originally bare monoclinic HfO₂(1̄11) on which O has been replaced by 2 F at 5.3 per nm², recoil ejection of HfF4 from the surface, kick along the outward normal to the group HfF4 as a whole with ligands that it shared with its neighbours, which has 3 Hf-O, 1 Hf-F and 4 F-Hf bonds to the surface and whose Hf lies 1.86 Å below the highest atom, 1.31 nm² cell at 0 K; r2SCAN molecular dynamics (remark: not checked against measurements; may be off, as the trajectory didn't conserve energy well); estimated outward kinetic energy of the ejected HfF₃ after a recoil of 15.76 eV 0.38 eV
amorphous In-Ga-Zn oxide (In:Ga:Zn = 2:1:3), In atom (bonded to 6 O; 3.76 Å from the defect) at interstitial H (charge +1; as a hydroxyl; nearest metals Zn at 2.2 Å, Zn at 2.4 Å, Zn at 2.4 Å, Zn at 2.5 Å and Zn at 3.2 Å); HSE06 on r2SCAN geometries (remark: such values missed their lab check, which had only other elements; a learned potential made the glass; includes a lasting rearrangement of the glass); C_Q(¹¹⁵In) -392 MHz
unsupported 6-cation-layer (111) slab cleaved from ferroelectric o-Hf₀.₅Zr₀.₅O₂ (Pca21), polar axis c, Hf and Zr in alternate planes, 1×2 cell, with 2 × (OH⁻ added on the positive face and H⁺ added on the negative face), doped with 2 La for Hf and 1 O vacancy per 91 Å² cell, dopants in the outermost cation layer at the polarization's positive face; r2SCAN on r2SCAN+rVV10 geometries (remark: not checked against measurements; includes a lasting rearrangement of the host); reaction energy for La doping that consumes hexagonal La₂O₃ and yields monoclinic HfO₂ -1.522 eV per La
diamond cubic Si (Fd-3m), Au on Si's site next to In on Si's site, charge -1, spin 1/2, about Cs symmetry, nucleus: Si with 3 Si at 2.33 to 2.36 Å and 1 In at 2.54 Å, 4.57 Å from the atom with the most spin, mean of 2 alike; PBEsol on HSE06 geometries; N↑ − N↓ in the atom's Voronoi cell 0.031 electrons
the transition state of the gas-phase reaction HCl + Si(NH2)4 → NH3 + SiCl(NH2)3, singlet path, step 2 of 2; second reactant: a molecular model of an amino group; surface modeled: silicon nitride; ωB97X-D3(BJ) (remark: another of the model's groups binds in the highest saddle, which may lie too low); Cl–H bond length (additional bond between the reactants) 2.16 Å; Mayer bond index of the additional Cl–H bond joining the two reactants 0.14; Hirshfeld partial charge summed over the first reactant's atoms -0.27 e
MoN (Pnma), La migration by the vacancy mechanism, on Mo's site, paired with a vacancy of Mo, axes b < c < a; PBEsol on r2SCAN geometries (remark: not checked against measurements; the perfect host can distort, which makes this less sure; a structure wasn't relaxed in its final electronic state); E_b(solute–vacancy), with E_b > 0 for attraction 1.42 eV
aqueous-phase Zr–O bond scission via O-attack of NH₂OH on the ZrO₂ model cluster Zr(OH)₃-OZr(OH)₃, 3 further explicit waters, etchant at 1 mol/L, a path on which the metal first binds the new group; B3LYP-D4/C-PCM (remark: this method missed its lab check; the metal has fewer neighbors than in many solids, so may react far more easily than its film; the metal may hold too few waters; ωB97M-V's barriers on metals are below measured ones; forms with a further bridge, which can be much lower, were left out); Gibbs free energy rise ΔG (25 °C, between the two barrier-defining points of ωB97M-V) 48.0 kJ/mol
IrAl/Zn₀.₆₇Mg₀.₃₃O/IrAl stack in short circuit ((0001)-oriented wurtzite film, Ir-terminated (001) electrodes), 8 cation planes thick, ordered alloy with zigzag chains of the rarer cation, CsCl-type IrAl strained to fit the film, abrupt single-domain model, planes counted from the interface that the polarization points away from; r2SCAN+rVV10 (remark: not checked against measurements; the electrode is strained by up to 6.2%); average cation Bader charge in cation layer 7 1.41 e; average cation Bader charge in cation layer 8 1.27 e
zinc-blende GaAs (F-43m), Rh on Ga's site, in its lowest form at each charge; HSE06 (remark: the spin is unsure); lowest principal value of the force dipole tensor at defect charge q = 0 (positive when it dilates the crystal) -5.0 eV; intermediate eigenvalue of the elastic dipole tensor in charge state 0 (positive for lattice expansion) 0.5 eV; highest principal component of the elastic dipole tensor, P_max (charge state 0, positive for expansion of the host) 0.5 eV
MgZnO₂ (Pmc21) with 12.5% of the Zn sites occupied by Si (2.6×10²¹ cm⁻³), ordered alloy, periodic array of neutral dopants, at the undoped r2SCAN lattice, site symmetry m, no spin-orbit coupling; r2SCAN (remark: not checked against measurements; the host is distorted throughout the cell; one dopant per cell can't show mixed charge states); no. of free carriers per dopant (host conduction or valence band) 0.00
an extra S atom in amorphous WN, mean over cells, without zero-point energy; PBEsol on rescaled r2SCAN geometries (remark: not checked against measurements; an unconverged hop may be higher; the glass itself settled at a site, which makes this unsure; a most stable site has a host atom moved to another place, and a lower one may have been missed; for H in metallic glasses such barriers are mostly above the measured ones; a learned potential made the glass); diffusion energy barrier 4.55 eV
reaction Sc(N(CH3)2)3* → Sc(CH3NCH2)(N(CH3)2)2* + H* on Al/Sc-terminated Al3Sc(111) precovered with 3.4 N(CH3)2 per nm², 2.03 nm² cell; optB88-vdW//rev-vdW-DF2 (remark: the same calculation in rev-vdW-DF2 missed its lab check on clean surfaces' barriers; the surface itself rearranges; the layer rearranges into a higher form than its reference, and a lower one may exist); transition-state energy referenced to the vapor-phase reactant -0.67 eV; E_TS(covered) − E_TS(clean), both relative to the gas phase 1.45 eV